Crystal, Symmetry, Functional, Result, expt.
Ta₃B₂S₂, #187, r2SCAN, crystallographic density Dx 11.65 g cm⁻³; E_hull (compound itself excluded from the hull) 266 meV per atom; crystal binding energy relative to isolated atoms 6.80 eV per atom; Fermi-level density of states 0.37 per eV per atom, -
BiAlK₂H₂, #44, r2SCAN, crystallographic density Dx 3.44 g cm⁻³; E_hull (compound itself excluded from the hull) -23 meV per atom; crystal binding energy relative to isolated atoms 2.44 eV per atom, -
Ba2ZnTeO6, Fm-3m, r2SCAN+rVV10, crystallographic density Dx 7.00 g cm⁻³; E_hull (compound itself excluded from the hull) -59 meV per atom; crystal binding energy relative to isolated atoms 4.87 eV per atom, -
SbB4As3O16, I-4, r2SCAN+rVV10, crystallographic density Dx 3.86 g cm⁻³; E_hull (compound itself excluded from the hull) 52 meV per atom; crystal binding energy relative to isolated atoms 5.29 eV per atom, -
ZrNiSe₂, #156, r2SCAN+rVV10, crystallographic density Dx 6.62 g cm⁻³; E_hull (compound itself excluded from the hull) 62 meV per atom; crystal binding energy relative to isolated atoms 5.19 eV per atom, -
H₂O₂, #92, r2SCAN+D4, crystallographic density Dx 1.90 g cm⁻³; E_hull (compound itself excluded from the hull) 264 meV per atom, "density = 1.6436 g/cm³ (solid, 267 K)"
SnCdSiSe₄, #82, r2SCAN+rVV10, crystallographic density Dx 5.33 g cm⁻³; crystal binding energy relative to isolated atoms 3.42 eV per atom, -
IrRb₃O₄, #139, r2SCAN, crystallographic density Dx 5.32 g cm⁻³, -
BeThLaSi₃, #25, r2SCAN+rVV10, crystallographic density Dx 6.40 g cm⁻³; E_hull (compound itself excluded from the hull) 35 meV per atom; crystal binding energy relative to isolated atoms 5.50 eV per atom; Fermi-level density of states 0.45 per eV per atom, -
AgLi₂, #191, r2SCAN, crystallographic density Dx 4.18 g cm⁻³; E_hull (compound itself excluded from the hull) 10 meV per atom; crystal binding energy relative to isolated atoms 2.14 eV per atom; Fermi-level density of states 0.32 per eV per atom, -
KAs₂O₃I, #160, r2SCAN+rVV10, crystallographic density Dx 4.00 g cm⁻³; E_hull (compound itself excluded from the hull) 2 meV per atom; crystal binding energy relative to isolated atoms 3.88 eV per atom, -
Ca₂Sb, #139, r2SCAN, crystallographic density Dx 3.54 g cm⁻³; E_hull (compound itself excluded from the hull) -3 meV per atom; crystal binding energy relative to isolated atoms 3.30 eV per atom, Ca2Sb (I4mm): density = 3.65 g/cm³ (single crystal)